DFT results

Crystal & Symmetry & Theory & Remark & Result \\
\hline
orthorhombic Ga3CuCa4 & Pmm2 & r2SCAN & - & real dielectric function ε1(633 nm) -7.3; imaginary part of the dielectric constant at a wavelength of 633 nm 12 \\
orthorhombic AsSe & P212121 & r²SCAN+rVV10 & - & electron effective mass along [010] 0.32 m_0; conduction-band effective mass along c 0.83 m_0; electron effective mass along a 0.87 m_0 \\
rhombohedral Hf & R-3m & r2SCAN & - & unscreened intraband plasma energy 4.36 eV; smallest principal value of unscreened ħω_p 4.06 eV; ħω of the lowest plasmon 16.96 eV; quasi-static Q_LSPR (−ε1/ε2) at 633 nm 0.02; absorptance averaged over the solar spectrum in the opaque limit 41 %; daylight transmission at 10 nm thickness 23 % \\
YMg9Ag3 & C2/m & r2SCAN & metallic, and in good metals electrons carry most of the heat & electronic heat conductivity λe at room temperature by the Wiedemann–Franz–Lorenz law 45 W m-1 K-1; B/G 1.97; P-wave velocity VP 4.83 km/s; sound velocity vT (shear mode) 2.66 km/s; mean sound velocity vm 2.96 km/s; Debye characteristic temperature 319 K; theoretical minimum κL 0.74 W m-1 K-1 \\
triclinic C8H24AsGaSi2 & P-1 & r²SCAN+rVV10 & - & Vzz(Ga) -17.5 ×10²¹ V/m²; Ga quadrupolar asymmetry parameter ηQ 0.74; magnitude of e²qQ/h at the Ga site 72.4 MHz; highest nuclear quadrupole resonance frequency of gallium 39.3 MHz; Vzz(As) -6.80 ×10²¹ V/m²; As quadrupolar asymmetry parameter ηQ 0.72 \\
orthorhombic Fe11WLa & Imm2 & r2SCAN & - & electronic density of states N(EF) with SO coupling 0.65 per eV per atom; cohesive energy per atom with spin-orbit coupling (SOC) 4.66 eV atom⁻¹ \\
trigonal W2DyRbO8 & P-3m1 & r2SCAN & - & splitting of the top two valence bands 0.00 eV \\
orthorhombic Rh2PdCs2S4 & Fmmm & r²SCAN+rVV10 & - & electron effective mass along a 0.71 m_0; electron effective mass along [010] 29 m_0 \\